{"compound": "ScInAlN3", "space_group": "P3m1, no. 156", "system": "neutral N vacancy (next to 3 Al and 3 Sc), 24-site supercell, all Δμ = 0 relative to the elemental phases", "method": "GGA-PBEsol", "formation energy E_f [eV]": 4.2}
{"compound": "sodium disulfide", "space_group": "P31m, no. 157", "system": "neutral H interstitial, in the sulfur-rich limit, using a cell of 36 atoms", "method": "GGA-PBEsol", "formation energy E_f [eV]": 0.4}
{"compound": "W3Mo5", "space_group": "Pmmm", "system": "neutral Mo vacancy (site 2 of 4), 32-atom cell, W-rich", "method": "PET-OMat-S (machine-learned potential)", "formation energy E_f [eV]": 3.1}
{"compound": "NbWCN", "space_group": "Pmm2", "system": "neutral C-on-N antisite, 32-atom cell, from the pure elements", "method": "r²SCAN", "formation energy E_f [eV]": 1.3}
{"compound": "GeSi2N4", "space_group": "I-42d, no. 122", "system": "neutral Si vacancy, 28-site supercell, all Δμ = 0 relative to the elemental phases", "method": "GGA-PBEsol", "remark": "doubtful: it includes the strain energy of another functional's geometry", "formation energy E_f [eV]": 10.8}
{"compound": "Cs3Rb3Cl3IBr2", "space_group": "Cmm2, no. 35", "system": "neutral Rb interstitial, 36-site supercell, all Δμ = 0 relative to the elemental phases", "method": "PBEsol+D3(BJ)", "remark": "doubtful: it includes the strain energy of another functional's geometry", "formation energy E_f [eV]": 2.6}
{"compound": "Ta2Nb3N5", "space_group": "P-6m2, no. 187", "system": "neutral Ta vacancy, 40-site supercell, all Δμ = 0 relative to the elemental phases", "method": "PET-MAD-S 1.6 (machine-learned potential)", "formation energy E_f [eV]": 3.0}
{"compound": "C14 CaMg2", "system": "neutral Mg antisite on the Ca site, in the magnesium-rich limit, using a cell of 36 atoms", "method": "r²SCAN", "formation energy E_f [eV]": 0.2}
{"compound": "SrZrN2", "space_group": "R-3m", "system": "neutral Zr vacancy, 28-atom cell, from the pure elements", "method": "revPBE", "remark": "doubtful: it includes the strain energy of another functional's geometry", "formation energy E_f [eV]": 10.5}
{"compound": "ScAu2InO4", "space_group": "P-3m1, no. 164", "system": "neutral O vacancy (next to 1 Au and 3 Sc), 32-site supercell, all Δμ = 0 relative to the elemental phases", "method": "GGA-PBE", "formation energy E_f [eV]": 3.4}
{"compound": "Ga3AlO6", "space_group": "R3", "system": "neutral Al vacancy, 40-atom cell, from the pure elements", "method": "SevenNet-0 (machine-learned potential)", "formation energy E_f [eV]": 11.7}
{"compound": "K4Na2Al2As3P", "space_group": "P1, no. 1", "system": "neutral Na vacancy, 24-site supercell, all Δμ = 0 relative to the elemental phases", "method": "r²SCAN", "remark": "doubtful: it includes the strain energy of another functional's geometry", "formation energy E_f [eV]": 1.7}
{"compound": "LiOH", "system": "neutral Li vacancy in a sheet, 24-atom cell, from the pure elements", "method": "MACE-MPA-0+D3(BJ) (machine-learned potential)", "formation energy E_f [eV]": 4.3}
{"compound": "α-gallium oxide", "system": "neutral O vacancy, in the gallium-rich limit, using a cell of 40 atoms", "method": "PBE+D3", "remark": "doubtful: it includes the strain energy of another functional's geometry", "formation energy E_f [eV]": 1.4}
{"compound": "AlInN2", "space_group": "R-3m, no. 166", "system": "neutral Al antisite on the In site, 28-site supercell, all Δμ = 0 relative to the elemental phases", "method": "r²SCAN+rVV10", "remark": "doubtful: it includes the strain energy of another functional's geometry", "formation energy E_f [eV]": -2.6}
{"compound": "Ga5Al2PAs6", "space_group": "R3m", "system": "neutral As vacancy (site 1 of 6), 42-atom cell, from the pure elements", "method": "revPBE", "remark": "doubtful: it includes the strain energy of another functional's geometry", "formation energy E_f [eV]": 2.9}